Formula; Symmetry; System; Functional; Magnetization M [μB per atom]
Pd₄Ni; I4/mmm; -1% uniaxial strain along [110]; DFT-PBEsol; 0.41